Calculated properties

| Crystal | System | Functional | Remark | Result |
|---|---|---|---|---|
| reaction Ru(EtCp)(dmpd)* → Ru(dmpd)* + (EtCp)* on Ru(0001) precovered with 0.6 dmpd per nm² | 1.59 nm² cell, dmpd: 2,4-dimethylpentadienyl | harmonic transition-state theory on r2SCAN+rVV10//rev-vdW-DF2 | the same calculation in rev-vdW-DF2 missed its lab check on clean surfaces' barriers; DFT didn't follow the whole path; the saddle is mainly another motion than the bond's breaking; may be too fast, as any rise to the separated fragments isn't counted | log10(k$_f$/s⁻¹) at 200 °C -0.5; log10(k$_f$/s⁻¹) at 300 °C 1.7; log10(k$_f$/s⁻¹) at 400 °C 3.3 |
| cyclo[CCCCHCH(O)CH](ads) + O(ads) → cyclo[CCCCCH(O)CH](ads) + OH(ads) on Mo(110) | - | harmonic transition-state theory on RPBE//rev-vdW-DF2 | - | log10 of the forward rate constant in site⁻¹ s⁻¹ at 200 °C and unit coverages -4.4; log10 of the forward rate constant in site⁻¹ s⁻¹ at 300 °C and unit coverages -1.3; log10 of the forward rate constant in site⁻¹ s⁻¹ at 400 °C and unit coverages 0.8; log10 of the reverse rate coefficient in s⁻¹ per surface site at 300 °C, for unit coverages of the reacting species 7.2 |